Simulation summary

r2SCAN+rVV10 gives the etch step (*Ge)GeH2F + HF(g) + H2O(g) → *GeH + GeH2F2(g) + H2O(g) (HF breaking the last Ge-Ge back bond, with H2O as the proton's relay) on Ge(111), with one H on each top Ge atom (1.25 nm² cell) a new Ge-H bond length in the product of 1.54 Å.